First-principles data

Ta₃TiCN₃ (Pm)
functional: DFT-r2SCAN
resistivity ρ at 300 K: 48 μΩ-cm

MoW2B6 (R-3m)
functional: DFT-PBEsol
formation energy from the elements: -0.2 eV atom⁻¹